DFT results

Formula, Symmetry, System, Method, MLIP-based SCPH lowest static phonon frequency of the superlattice at 77 K [cm-1], "Static ω of the softest cell-doubling phonon (T = 77 K, SCPH, ML potential) [cm-1]", Static-limit frequency of the softest q = 0 optical phonon at 77 K from SCPH with a machine-learned force field [cm-1], Lattice anharmonicity σ for thermal plus zero-point displacements at 77 K by SCPH with a machine-learning force field, Volume at 77 K from SCPH with a machine-learned potential [Å³ per atom], "Vibrational free energy F_vib at T = 77 K (SCPH, ML potential) [meV per atom]"
Mg2Cu3Si, P63/mmc, temperature: 77, "PET-MAD, anharmonic (SCPH), on a structure that the potential relaxed and DFT didn't", 65, 65, 100, 0.14, 14.09, 35.6